Computed values

formula	system	functional	remark	result
acetylacetone (enol) adsorbed on bare cubic TaN(100), distorted	coverage 0.65 × 10¹⁴ cm⁻², molecular state	r2SCAN+rVV10	the thin slab distorts; the surface is metastable, as it has a lower form; at best metastable, as a reacted form is lower in r2SCAN+rVV10	energy cost of deforming the surface to its adsorbed geometry 0.84 eV; molecular deformation energy on adsorption 3.03 eV; interaction term of the adsorption energy, with adsorbate and surface in their deformed geometries -7.28 eV; dispersion component of the adsorption energy from the nonlocal correlation functional -0.70 eV
F⁻ + ReOF2⁺ ion-pair channel of gas-phase ReOF3 under electron impact	-	PBE0-D3(BJ)//ωB97X-D3(BJ)	not checked against measurements; a ground state's spin is unsure	thermodynamic threshold energy at 0 K 10.41 eV